DFT-r2SCAN gives the 119Sn Mössbauer parameters of Ca4Sn3GeN8 in R-3m, rhombohedral a δIS (Sn, rel. to CaSnO3 or SnO2) of 0.66 mm/s, a quadrupole splitting (QS) at the Sn site of -0.18 mm/s, an EFG Vzz (Sn) of 2.13 ×10²¹ V/m² and a quadrupole asymmetry parameter for tin of 0.09.
DFT-r2SCAN predicts that SrNiGe3 in I4mm, tetragonal has a perceptual lightness L* of 79, a CIELAB a* of -2, a CIELAB b* of 1 and a metric chroma C*ab of 2.
DFT-r2SCAN predicts that FeIr2Al4 in R-3m has a shortest Ir–Al bond length of 2.48 Å and a shortest Fe–Al bond length of 2.57 Å.
r2SCAN+rVV10 gives C4H4N4O in P21/c, monoclinic a C 2p electron count per atom (filled states) of 2.6, a centroid of the occupied C 2p PDOS (E_VBM = 0) of -5.62 eV, a H 1s electron count per atom (filled states) of 0.6, a centroid of the occupied H 1s PDOS (E_VBM = 0) of -5.93 eV, an O 2p electron count per atom (filled states) of 4.4 and a centroid of the occupied O 2p PDOS (E_VBM = 0) of -3.64 eV.
DFT-HSE06 gives Sr2Rh3IrSn4 in P-4m2 a calculated band-gap energy of 0.00 eV.
DFT-r2SCAN gives BiCmO3 in C2/m, monoclinic a Bi 6s electron count per atom (filled states) of 1.7, a centroid of the occupied Bi 6s PDOS (E_VBM = 0) of -8.96 eV, a Bi 6p electron count per atom (filled states) of 1.4, a centroid of the occupied Bi 6p PDOS (E_VBM = 0) of -4.20 eV, an occupation number n_6d per Cm atom of 1.2 and a centroid of the occupied Cm 6d PDOS (VBM set to zero) of -3.18 eV.
DFT-r2SCAN predicts that Be2Am2GeO7 in P-421m has a magnitude of CQ(Ge) of 9.37 MHz and a highest nuclear quadrupole resonance frequency of germanium of 1.56 MHz.
DFT-r2SCAN predicts that Zn3Al2SeS5 in R3, rhombohedral has a modulus of elasticity in shear of 29.2 GPa, an elastic modulus (E) of 74.1 GPa, a Poisson's ratio ν of 0.27, a ρ of 3.48 g/cm^3, a bulk modulus of 53.0 GPa and an AU of 0.17.